At the PBEsol level, orthorhombic La₃As₂S(100) surface (Immm) (8.5 Å slab) shows a workfunction of 2.95 eV.
According to DD-r2SCANH, neutral V_Al in monoclinic Ga₂AlP₃ (Cc) (cell size N_atoms = 48) (remark: doubtful) has a total magnetic moment per cell of 3 μB.
At the r2SCAN level, neutral V_S (next to 1 Cd, 2 Mg and 1 Zn) in monoclinic MgCdZnS₃ (Cm) (pure-element reservoirs, 36-atom supercell) shows an energy of formation of 3.92 eV.
According to rVV10, orthorhombic AuInTe₂ (Pccm) (remark: without LO-TO splitting) has a highest-frequency Γ mode without LO–TO splitting of 178 cm-1.